DFT results

According to PBEsol, AlAuMnNi (Pmmm, #47) (remark: not the ground state) has a density of 10.50 g/cm³, a mean distance to the nearest neighbour of 2.658 Å, a lattice constant a of 3.751 Å, a lattice constant b of 3.766 Å, a lattice constant c of 3.779 Å and a mean distance from the Au site to its 14 nearest neighbours of 2.818 Å.